Computed values

crystal & space group & system & theory & remark & weakest principal silicon-29 hyperfine coupling [MHz] & middle principal silicon-29 HFC value by magnitude [MHz] & ²⁹Si HF tensor principal value Aii (largest in magnitude) [MHz] \\
\hline
3C-SiC & No. 216 & Pt_Si defect, 3C polytype, charge 0, spin 1, about Cs symmetry, nucleus: Si with 4 C at 1.84 to 1.88 Å, 3.13 Å from the atom with the most spin & HSE06 & the ground state is unsure; the isotropic part lacks core polarization & 3.52 & 3.93 & 4.50 \\
Si & - & S_Si–Bi_Si complex, charge 0, spin 1/2, about Cs symmetry, nucleus: Si with 4 Si at 2.34 to 2.36 Å, 5.82 Å from the atom with the most spin, mean of 2 alike & HSE06 & probably depends on the cell's size; the isotropic part lacks core polarization & -18.4 & -18.5 & -19.7 \\